Simulation summary

## rhombohedral LiSmS2 (R-3m)
DFT-r2SCAN results
remark: 4f levels left out
energy above the ground-state hull: 0.0 meV per atom
ρ: 4.28 g/cm3

## La3GaGe (Pmmn)
DFT-r2SCAN results
L* (CIELAB colour): 77
CIELAB a*: -1
CIELAB b*: 2
C*_ab: 2

## orthorhombic CsTl3Te2 (Immm)
r²SCAN+rVV10 results
calculated smallest direct gap including spin–orbit coupling (SOC): 0.94 eV

## Ba2Mg3Zn4 (Cmce)
DFT-r2SCAN results
mean Bader effective charge Q_B of Ba: 1.05 e
mean Bader effective charge Q_B of Mg: 1.08 e
mean Bader effective charge Q_B of Zn: -1.34 e

## monoclinic Y2Ti4O11 (C2/c)
DFT-r2SCAN results
K_0: 147 GPa

## monoclinic RbHgF4 (C2/c)
DFT-r2SCAN results
m_e* (DOS): 19 m_e
N_C (300 K): 2.1e+21 cm^-3
energy distance to the next-lowest conduction band with the same spin orientation: 0.00 eV
hole effective mass: 30 m_e
m*_DOS,h: 22 m_e
N_v at room temperature: 2.5e+21 cm^-3

## rhombohedral Sc2SnN (R-3m)
DFT-r2SCAN results
K_0: 116 GPa

## rhombohedral Ca2Ni3Sn (R-3m)
DFT-r2SCAN results
N_3d(E_F) of Ca in states/(eV·Ca atom): 0.35
N_3d(E_F) of Ni in states/(eV·Ni atom): 0.51
N_5s(E_F) of Sn in states/(eV·Sn atom): 0.067
N_5p(E_F) of Sn in states/(eV·Sn atom): 0.32

## CsNaHgTe2 (I-4m2)
r²SCAN+rVV10 results
energy above the ground-state hull: 0.0 meV per atom
atomization energy per atom: 2.41 eV atom⁻¹
ρ: 5.76 g/cm3
formation energy with SOC: -0.878 eV atom⁻¹

## Ac2TiN3H (Immm)
DFT-HSE06 results
calculated E_g^dir: 0.86 eV
calculated E_gap with SO coupling: 0.85 eV
calculated smallest direct gap including spin–orbit coupling (SOC): 0.85 eV

## tetragonal AgAu6Al (P4/mmm)
DFT-r2SCAN results
number of electrons in occupied 4d states per Ag atom: 9.9
occupied Ag 4d band center relative to the Fermi level: -4.62 eV
number of electrons in occupied 5d states per Au atom: 9.7
occupied Au 5d band center relative to the Fermi level: -4.76 eV
number of electrons in occupied 3p states per Al atom: 2.5
occupied Al 3p band center relative to the Fermi level: -4.57 eV

## Sr5CaSe6 (C2/m)
r²SCAN+rVV10 results
average Bader volume of Sr: 19.3 Å3
average Bader volume of Ca: 14.5 Å3
average Bader volume of Se: 40.7 Å3

## monoclinic La6Ru2Au (C2/m)
DFT-r2SCAN results
average Bader volume of La: 26.6 Å3
average Bader volume of Ru: 27.0 Å3
average Bader volume of Au: 39.6 Å3

## tetragonal SrAu2Sn2 (I4/mmm)
DFT-r2SCAN results
N_4d(E_F) of Sr in states/(eV·Sr atom): 0.33
N_5d(E_F) of Au in states/(eV·Au atom): 0.087
N_5s(E_F) of Sn in states/(eV·Sn atom): 0.049
N_5p(E_F) of Sn in states/(eV·Sn atom): 0.39

## rhombohedral Tb7MnI12 (R-3)
r²SCAN+rVV10 results
m_e*: 3.80 m_e

## orthorhombic Zr3Rh4Ge4 (Immm)
DFT-r2SCAN results
minimum Rh–Ge interatomic distance: 2.43 Å
minimum Zr–Ge interatomic distance: 2.88 Å